Computed values

ordered Li<sub>2</sub>Ge<sub>0.5</sub>Si<sub>0.5</sub>O<sub>3</sub> (space group Pmn2<sub>1</sub>) by evGW0 from r2SCAN => least direct gap by evGW0 8.51 eV